DFT results

* titanium selenide TiSe (P-6m2, #187), (10-11) slab: DFT (r2SCAN) surface energy 1.25 J/m^2